First-principles data

At the PBEsol level, TiRb2Br2Cl4 (I4/mmm, tetragonal) (remark: doubtful) shows a hole mass (harmonic mean over directions) of 1.257 m_e.
According to HSEsol, ZnCuAuHf (F-43m, cubic) has a theoretical band gap of 0.00 eV.